DFT results

When CoNi [Pnma] is calculated with r2SCAN (remark: metallic, and in good metals electrons carry most of the heat), the bulk/shear modulus ratio is 2.15, the v$_{l}$ is 6.29 km s⁻¹, the transverse acoustic velocity is 3.37 km s⁻¹, the mean acoustic wave velocity is 3.76 km s⁻¹, the T$_{Debye}$ is 510 K and the κ$_{ph}$,min is 1.5 W m⁻¹ K⁻¹.

We ran r2SCAN on Fe$_{2}$Ni$_{3}$Pd$_{2}$ [C2/m] and found that its saturation magnetization is 1.22 T and its Fermi-level spin polarization is -64 %.

We ran r2SCAN+rVV10 on Ba$_{2}$PPd [P2$_{1}$/m] and found that its minimum palladium–phosphorus bond distance d$_{min}$ is 2.51 Å and its minimum barium–palladium bond distance d$_{min}$ is 3.06 Å.

We ran r2SCAN+U on F$_{19}$Mn$_{12}$O$_{5}$ [P1] and found that its number of 3d electrons per manganese atom in filled states is 5.0, its occupied Mn 3d band center relative to the Fermi level is -3.50 eV, its number of 2p electrons per oxygen atom in filled states is 5.1, its occupied O 2p band center relative to the Fermi level is -3.70 eV, its number of 2p electrons per fluorine atom in filled states is 5.7 and its occupied F 2p band center relative to the Fermi level is -5.64 eV.